crystal & system & method & result \\
\hline
acetic acid adsorbed on bare monoclinic WO3(001) & coverage 0.92 per nm², intact & r2SCAN+rVV10 & Bader net charge on the adsorbed molecule or its fragments 0.08 e; ΔE$_{vac}$ on adsorption -0.74 eV \\
BF/Mo(111) & - & rev-vdW-DF2 & net adsorbate charge (Bader partitioning of the electron density) -0.65 e; ΔWF on adsorption, 1.2 nm² per adsorbate 0.12 eV; highest unscaled harmonic adsorbate frequency ω$_{max}$ 1147 cm-1 \\
Ru(cyclo[CH2CHCHCHCHCH])(C6H6) adsorbed on Ru/Si-terminated CsCl-type RuSi(110) & - & rev-vdW-DF2 & net adsorbate charge (Bader partitioning of the electron density) -0.75 e; ΔWF on adsorption, 1.7 nm² per adsorbate -0.93 eV; highest unscaled harmonic adsorbate frequency ω$_{max}$ 3081 cm-1 \\
adsorbed CH$_3$CH(CH$_3$)NCHCH on Si-terminated NiSi$_2$(111) & - & rev-vdW-DF2 & net adsorbate charge (Bader partitioning of the electron density) -1.37 e; ΔWF on adsorption, 1.15 nm² per adsorbate -0.55 eV; highest unscaled harmonic adsorbate frequency ω$_{max}$ 3038 cm-1 \\